TaVO4 in No. 13 by r2SCAN+rVV10 → mass density 7.57 g/cc, decomposition energy ΔEd (compound minus competing phases) 6 meV atom⁻¹, E_coh 7.09 eV atom⁻¹
CoBe4Si in No. 187 by r2SCAN → bulk modulus B 156 GPa
TiMnSi4 in No. 22 by r2SCAN → magnetization M 0.00 μB per atom
BeAl2SiN4 in No. 31 by r2SCAN → hole self-trapping energy 0.28 eV, position of the hole polaron level relative to the valence band edge 1.45 eV
Mg3Co3(AsO4)4 in P21/c by r2SCAN+U → formation energy -1.84 eV atom⁻¹
Hf2Si2TeSe in P4mm by r2SCAN+rVV10 → bulk modulus B 66 GPa
MnCoSb in No. 129 by r2SCAN → magnetization M 1.69 μB per atom; vs experiment: MnCoSb (Fm-3m superstructure of C1b): saturation moment per atom = 1.27 μB (stoichiometric bulk sample)
Ag3Au2Zn2 in No. 166 by r2SCAN → shear modulus 25 GPa, modulus of elasticity 71 GPa